Simulation summary

1. HfO2 (Pca21), substitutional lanthanum impurity at the hafnium site, charge +2, spin 3/2, about C1 symmetry, nucleus: Hf with 7 O at 2.01 to 2.21 Å, 2.19 Å from the atom with the most spin: DD-PBE0 on HSE06 geometries (remark: a lower, rearranged state exists; the ground state is unsure; the defect's images may have set the spin's place; the electron may be partly the host's own; the isotropic part lacks core polarization) isotropic hyperfine coupling constant of ¹⁷⁷Hf -10.0 MHz, ¹⁷⁷Hf dipolar HFC A_dip (A∥ = A_iso + 2A_dip) -0.24 MHz